First-principles data

We ran r²SCAN+U on quadruple perovskite YbCu3Mn4O12 and found that its theoretical Eg (insulating spin channel) is 1.63 eV. When Ag2 F4 Na1 (I4_1/amd) is calculated with r2SCAN, the theoretical Eg (insulating spin channel) is 2.61 eV. When Cl6 Cu2 Na1 Pd1 (R-3) is calculated with r2SCAN, the theoretical Eg (insulating spin channel) is 1.00 eV. We ran r2SCAN on Ce2TaS6 (P21/c) and found that its theoretical Eg (insulating spin channel) is 0.74 eV.